First-principles data

[r2SCAN+rVV10] vitreous GeSe, reaction Ge-Se + HF → Ge-F + H-Se of one molecule with one Ge-Se bond, at one 2.37 Å bond picked for a low transition state, with the attacked Ge bonded to 2 Se and 2 Ge, and the leaving Se to 2 Ge at an angle of 113° to the bond, before the molecule comes (remark: a learned potential made the glass): Bader charge on Ge at the site of attack = 0.49 e, net atomic charge of the leaving Se from Bader analysis = -0.62 e